ωB97M-V/SMD//B3LYP-D4 with no outer waters predicts that [SiF3(OH)(H2O)](aq) (triangular bipyramid, multiplicity 1) has a lowest Wiberg bond order from Si to F of 0.58, a highest Wiberg bond order from Si to F of 0.62, a Wiberg bond order from Si to hydroxide of 0.78 and a Wiberg bond order from Si to water of 0.30.